Computed values

ωB97M-V//PBE0-D3(BJ) gives the gas-phase reaction Mg(nPr)2 → Mg(nPr) + nPr (remark: not checked against measurements) a bond strength as the dissociation enthalpy at T = 298 K of 245.0 kJ/mol, a ΔGr at 298 K and 1 bar of 189 kJ/mol, a ΔGr at 500 K and 1 bar of 149 kJ/mol and a ΔGr at 700 K and 1 bar of 108 kJ/mol. PBE0-D3(BJ) gives the gas-phase reaction CrCl4 → CrCl3 + Cl a bond strength as the dissociation enthalpy at T = 298 K of 234.5 kJ/mol and an entropy change of the reaction at 298 K and 1 bar of 146 J/(mol K). ωB97M-V//PBE0-D3(BJ) gives the gas-phase reaction Cu(hfac)2(PMe3) → Cu(hfac)2 + PMe3 (hfac: hexafluoroacetylacetonato) (remark: this method missed its lab check) a bond strength as the dissociation enthalpy at T = 298 K of 85.9 kJ/mol, a ΔGr at 298 K and 1 bar of 42 kJ/mol, a ΔGr at 500 K and 1 bar of 10 kJ/mol and a ΔGr at 700 K and 1 bar of -22 kJ/mol. ωB97M(2)//PBE0-D3(BJ) predicts that the gas-phase reaction TeCl(OMe) → TeCl + OMe (remark: not checked against measurements; spin-orbit coupling is treated only roughly) has a bond strength as the dissociation enthalpy at T = 298 K of 224.5 kJ/mol. ωB97M(2)//PBE0-D3(BJ) gives the gas-phase reaction ZnCl(NiPr2) → ZnCl + NiPr2 (remark: not checked against measurements) a bond strength as the dissociation enthalpy at T = 298 K of 304.5 kJ/mol. PBE0-D3(BJ) gives the gas-phase reaction TaCl5(NCMe) → TaCl5 + MeCN (NCMe: acetonitrile) (remark: not checked against measurements) a bond strength as the dissociation enthalpy at T = 298 K of 77.5 kJ/mol and an entropy change of the reaction at 298 K and 1 bar of 152 J/(mol K). ωB97M-V//PBE0-D3(BJ) predicts that the gas-phase reaction Zn(CH2SiMe3)Cl → ZnCl + CH2SiMe3 (remark: this method missed its lab check) has a bond strength as the dissociation enthalpy at T = 298 K of 317.4 kJ/mol, a ΔGr at 298 K and 1 bar of 264 kJ/mol, a ΔGr at 500 K and 1 bar of 226 kJ/mol and a ΔGr at 700 K and 1 bar of 189 kJ/mol. PBE0-D3(BJ) gives the gas-phase reaction Fe(C6H6)(dmbd) → Fe(C6H6) + dmbd (dmbd: 2,3-dimethylbutadiene) (remark: not checked against measurements; the functionals disagree widely) a bond strength as the dissociation enthalpy at T = 298 K of 213.0 kJ/mol and an entropy change of the reaction at 298 K and 1 bar of 195 J/(mol K). ωB97M(2)//PBE0-D3(BJ) gives the gas-phase reaction VO(OMe)3 → VO(OMe)2 + OMe (remark: not checked against measurements) a bond strength as the dissociation enthalpy at T = 298 K of 377.1 kJ/mol. ωB97M-V//PBE0-D3(BJ) predicts that the gas-phase reaction Mo(C2H4)(CO)5 → Mo(CO)5 + C2H4 (remark: this method missed its lab check) has a bond strength as the dissociation enthalpy at T = 298 K of 118.2 kJ/mol, a ΔGr at 298 K and 1 bar of 71 kJ/mol, a ΔGr at 500 K and 1 bar of 39 kJ/mol and a ΔGr at 700 K and 1 bar of 7 kJ/mol. PBE0-D3(BJ) gives the gas-phase reaction AlCl2Br → AlClBr + Cl (remark: not checked against measurements) a bond strength as the dissociation enthalpy at T = 298 K of 465.2 kJ/mol and an entropy change of the reaction at 298 K and 1 bar of 138 J/(mol K). PBE0-D3(BJ) gives the gas-phase reaction Si(iPr)(NMe2)3 → Si(NMe2)3 + iPr a bond strength as the dissociation enthalpy at T = 298 K of 331.3 kJ/mol and an entropy change of the reaction at 298 K and 1 bar of 228 J/(mol K). r2SCAN-D4//PBE0-D3(BJ) gives the gas-phase reaction CoBr → Co + Br a bond strength as the dissociation enthalpy at T = 298 K of 329.7 kJ/mol. ωB97M(2)//PBE0-D3(BJ) gives the gas-phase reaction ZnMe2(NCMe) → ZnMe2 + MeCN (NCMe: acetonitrile) (remark: not checked against measurements; a ligand is only loosely held) a bond strength as the dissociation enthalpy at T = 298 K of 14.0 kJ/mol. CCSD(T)//PBE0-D3(BJ) predicts that the gas-phase reaction SiH2(OMe2) → SiH2 + Me2O (remark: not checked against measurements) has a bond strength as the dissociation enthalpy at T = 298 K of 82.0 kJ/mol. r2SCAN-D4//PBE0-D3(BJ) predicts that the gas-phase reaction CoCp(CO)(PH3) → CoCp(PH3) + CO (remark: this method missed its lab check) has a bond strength as the dissociation enthalpy at T = 298 K of 195.3 kJ/mol.